Simulation summary

rhombohedral Pb4CdSTe4 in R-3m was studied in PBEsol (remark: doubtful), where its mean electronic relative permittivity equals 25.69 and its long-wavelength refractive index (mean over directions) equals 5.069.